DFT results

r2SCAN run on Ti₂CaBaN₄ in P4mm, No. 99 finished: hole mass (in the ab plane) = 0.73 m_e, hole mass (along c) = 6.1 m_e
r2SCAN+rVV10 run on Cs₃OAt in P6₃/mmc, No. 194 finished: hole mass (in the ab plane) = 25 m_e, hole mass (along c) = 6.0 m_e